Calculated properties

At the r2SCAN level, TaSbO5 (C2/c, no. 15) shows a heat capacity per unit mass at constant volume and 298 K of 0.332 J/(g K). According to r2SCAN+U, CoSc2TiO6 (R3) has a heat capacity per unit mass at constant volume and 298 K of 0.649 J/(g K). At the r2SCAN level, Cu2ZnSiSe4 (Pmn21) shows a heat capacity per unit mass at constant volume and 298 K of 0.346 J/(g K). At the r2SCAN+U+rVV10 level, chalcophanite (ZnMn3O7·3H2O) shows a heat capacity per unit mass at constant volume and 298 K of 0.750 J/(g K). According to r2SCAN+U, VWO4 (P-1) has a heat capacity per unit mass at constant volume and 298 K of 0.371 J/(g K). According to r2SCAN+rVV10, In2Ga3As3S3 (Pmm2, no. 25) has a heat capacity per unit mass at constant volume and 298 K of 0.332 J/(g K). At the r2SCAN+rVV10 level, Rb3FeS3 (P2_1/c, no. 14) shows a heat capacity per unit mass at constant volume and 298 K of 0.404 J/(g K). According to r2SCAN+rVV10, FrZnI3 (Cmc2_1, no. 36) has a heat capacity per unit mass at constant volume and 298 K of 0.183 J/(g K). According to r2SCAN+U, Sr3Co2O5Cl2 (Imm2, no. 44) has a heat capacity per unit mass at constant volume and 298 K of 0.488 J/(g K). At the r2SCAN level, CaAu2(SO4)4 (C2/m, no. 12) shows a heat capacity per unit mass at constant volume and 298 K of 0.450 J/(g K). According to r2SCAN, Mg2InPN4 (Pmn21) has a heat capacity per unit mass at constant volume and 298 K of 0.526 J/(g K). At the r2SCAN level, CaIrF6 (R-3, no. 148) shows a heat capacity per unit mass at constant volume and 298 K of 0.488 J/(g K).